Computed values

r2SCAN gives the (0001) surface of Fe3Pt (R-3m, rhombohedral) (3.4 Å thin film) a WF of 4.1 eV.
r2SCAN+SOC predicts that the (10-10) surface of YNb2B6 (P6/mmm, hexagonal) (9.4 Å thin film) has a WF of 5.0 eV.